low-density amorphous InGaZnO$_4$ (4.75 g/cm³), O atom (neighbours Ga at 1.80 Å (which has 4 O), In at 2.16 Å (5 O), In at 2.25 Å (4 O); 3.26 Å from the defect) at an O vacancy (charge +1; the missing O was bonded to 1 In and 2 Zn; nearest metals In at 1.9 Å, Zn at 2.4 Å, Zn at 2.7 Å, Ga at 3.2 Å and Ga at 3.4 Å) / HSE06 on r2SCAN geometries (remark: a learned potential made the glass; this form is never the stable one in HSE06) / s contribution to the local spin moment in the PAW sphere: 0.008 electrons / p-electron spin moment of the atom within its PAW sphere: 0.056 electrons